First-principles data

When Mn2RuO4 (Cmce) is calculated with r2SCAN, the magnetization M is 0.0 μ_B/atom. When Sr3MgCrO6 (C2/c) is calculated with r2SCAN, the magnetization M is 0.2 μ_B/atom.